{"compound": "the transition state of the gas-phase ligand exchange Ta(CH3)3Cl2 + SiH3N(CH3)2 → Ta(N(CH3)2)(CH3)3Cl + SiH3Cl", "system": "singlet path", "method": "ωB97X-D3(BJ)", "Si-Cl distance (forming bond) [Å]": 2.14, "Si-Cl Mayer bond order (forming bond)": 0.89}
{"compound": "an intermediate of the gas-phase protolysis SiCl(NH2)3 + NH3 → Si(NH2)4 + HCl", "system": "singlet, whose only reacting bonds are the old H-N and the new Si-N", "method": "ωB97X-D3(BJ)", "Si-Cl distance (bond that the reaction breaks) [Å]": 3.39, "Si-Cl Mayer bond order (bond that the reaction breaks)": 0.11, "H-N distance (bond that the reaction breaks) [Å]": 1.11, "H-N Mayer bond order (bond that the reaction breaks)": 0.71, "Si-N distance (bond that the reaction forms) [Å]": 1.84, "Si-N Mayer bond order (bond that the reaction forms)": 0.83}
{"compound": "reactant complex of the gas-phase ligand exchange NiCl2 + SiH3N(CH3)2 → Ni(N(CH3)2)Cl + SiH3Cl", "system": "triplet", "method": "ωB97X-D3(BJ)", "Si-Cl distance (bond that the reaction forms) [Å]": 3.23, "Si-Cl Mayer bond order (bond that the reaction forms)": 0.08}
{"compound": "transition state of the gas-phase ligand exchange SiH2Cl2 + SiH4 → SiH3Cl + SiH3Cl", "system": "singlet path", "method": "ωB97X-D3(BJ)", "Si-Cl distance (breaking bond) [Å]": 2.40, "Si-Cl Mayer bond order (breaking bond)": 0.58, "Si-H distance (breaking bond) [Å]": 1.64, "Si-H Mayer bond order (breaking bond)": 0.45, "Si-H distance (forming bond) [Å]": 1.59, "Si-H Mayer bond order (forming bond)": 0.49}
{"compound": "the transition state of the gas-phase ligand exchange RuH2Cl2 + SiH4 → RuH3Cl + SiH3Cl", "system": "singlet path, step 2 of 2", "method": "ωB97X-D3(BJ)", "Si-Cl distance (bond that the reaction forms) [Å]": 2.66, "Si-Cl Mayer bond order (bond that the reaction forms)": 0.26}
{"compound": "gas-phase conversion of SiH2Cl2 to SiH2ClSCH3 via protonolysis by CH3SH with release of HCl", "method": "ωB97X-D3(BJ)", "Si-Cl distance (reacting bond in the first reactant) [Å]": 2.04, "Si-Cl Mayer bond order (reacting bond in the first reactant)": 1.18, "Hirshfeld charge on the Si in the first reactant [e]": 0.35, "H-S distance (reacting bond in the second reactant) [Å]": 1.34, "H-S Mayer bond order (reacting bond in the second reactant)": 0.98}
{"compound": "reaction of gaseous SiH(N(CH3)2)3 with SiH2Cl2 to give SiHCl(N(CH3)2)2 and SiH2ClN(CH3)2", "method": "ωB97X-D3(BJ)", "Si-Cl distance (new bond in the first product) [Å]": 2.08, "Si-Cl Mayer bond order (new bond in the first product)": 1.10, "Hirshfeld charge on the Si in the first product [e]": 0.40, "Si-N distance (new bond in the second product) [Å]": 1.70, "Si-N Mayer bond order (new bond in the second product)": 1.21, "Hirshfeld charge on the Si in the second product [e]": 0.36}
{"compound": "gas-phase silyl group transfer between CrO2Cl2 and Si2Cl6 producing CrO2(SiCl3)Cl and SiCl4", "method": "ωB97X-D3(BJ)", "Si-Cl distance (new bond in the second product) [Å]": 2.02, "Si-Cl Mayer bond order (new bond in the second product)": 1.25, "Hirshfeld charge on the Si in the second product [e]": 0.34}
{"compound": "the transition state of the gas-phase silylation CrO2Cl2 + Si2Cl6 → CrO2(SiCl3)Cl + SiCl4", "system": "singlet path", "method": "ωB97X-D3(BJ)", "Si-Cl distance (forming bond) [Å]": 2.44, "Si-Cl Mayer bond order (forming bond)": 0.50}